First-principles data

At the DD-RSH-CAM level, the point defect Si_i in BN (boron nitride) in F-43m, cubic (remark: the guest may have taken a host atom's site) shows a minimum Si–N interatomic distance in charge state +1 of 1.71 Å and a minimum Si–N interatomic distance in charge state -1 of 1.73 Å.